crystal; system; functional; remark; energy change on adsorption of the intact molecule (negative if bound) [eV]
clean Cu(111); "(cyclopentadienyl)tris(dimethylamido)hafnium adsorbed on a full inhibitor layer of 1-octanethiol (bound by OctSH → C8H17S* + ½ H2; 6.1 per nm²), surface cell area 1.48 nm²"; r2SCAN+rVV10; not checked against measurements; -0.48
methylated amorphous SiO2 with 2.8 Si-CH3/nm² and 1.4 OH/nm² (model of SiOCH); "tricarbonyl(trimethylenemethane)ruthenium adsorbed on a full inhibitor layer of octylphosphonic acid (bound by OctPO3H2 + OH* → PC8H18O3* + H2O; 0.7 per nm²), surface cell area 1.45 nm²"; rev-vdW-DF2//r2SCAN+rVV10; "not checked against measurements; one patch of a glass that a learned potential made; the slab may have a lower form"; -0.57
amorphous Si3N4 with 4.3 NH2 and 4.3 NH per nm²; "RuO4 adsorbed on a full inhibitor layer of HCOOH (bound by HCOOH + NH2* → CHO2* + NH3; 4.3 per nm²), 1.16 nm² cell"; HSE06-D3(BJ)//r2SCAN+rVV10; "not checked against measurements; one patch of a glass that a learned potential made; the slab has a lower form"; -0.51
O-precovered Ru(0001) (θ = 0.25 ML, hcp hollows, 2×2 structure); MoO2Cl2 adsorbed, surface cell area 1.01 nm²; RPBE//r2SCAN+rVV10; not checked against measurements; -0.09
clean W(110); "HfCl4 adsorbed on a full inhibitor layer of bis(dimethylamino)dimethylsilane (bound by SiMe2(NMe2)2 → SiC4H12N* + C2H6N*; 1.3 per nm²), less one molecule per cell,, surface cell area 1.48 nm²"; r2SCAN+rVV10; not checked against measurements; -2.94
amorphous HfO2 with 6.7 OH per nm²; "tetrakis(ethylmethylamido)hafnium adsorbed on a full inhibitor layer of butanethiol (bound by BuSH + OH* → C4H9S* + H2O; 3.3 per nm²), 1.19 nm² cell"; HSE06-D3(BJ)//r2SCAN+rVV10; "not checked against measurements; one patch of a glass that a learned potential made"; -0.90
amorphous Al2O3 with 7.2 OH per nm²; "bis(ethylbenzene)molybdenum adsorbed on a full inhibitor layer of acetylacetone (enol) (bound by Hacac + OH* → C5H7O2* + H2O; 3.6 per nm²), 1.11 nm² cell"; rev-vdW-DF2//r2SCAN+rVV10; "not checked against measurements; crowded by its periodic images; one patch of a glass that a learned potential made; the slab has a lower form"; -0.77
TiN(111), with a full layer of O in the places of the next N, and H on one O in three; HfI4 adsorbed, 0.93 nm² cell; RPBE//r2SCAN+rVV10; not checked against measurements; 0.40
clean Mo(110); "MoO2Cl2 adsorbed on a full inhibitor layer of benzaldehyde (bound by benzaldehyde → C7H5O* + ½ H2; 2.0 per nm²), surface cell area 1.54 nm²"; r2SCAN+rVV10; not checked against measurements; -2.73